{"compound": "V_O near the a-Al₂O₃/a-In₃GaZn₂O₈ interface", "system": "1.3 Å into the a-In₃GaZn₂O₈ from interface 1", "method": "r²SCAN", "remark": "one site in one model; shallow levels aren't counted; a nearby site is lower; a lower state of another sort isn't counted; a lower structure may be missing", "lowest-formation-energy charge state across the whole amorphous In₃GaZn₂O₈ band gap [e]": 2}